Simulation summary

Crystal	System	Method	Shift of the vacuum level by the adsorbate (relative to the adsorbate-free surface) [eV]
α-cristobalite SiO₂ (101) with silanol number αOH = 4.9 nm⁻² (single silanols)	intact adsorbed SiMe2(OMe)2, surface concentration Γ = 0.61 nm⁻²	r2SCAN on r2SCAN+rVV10 geometries	-0.62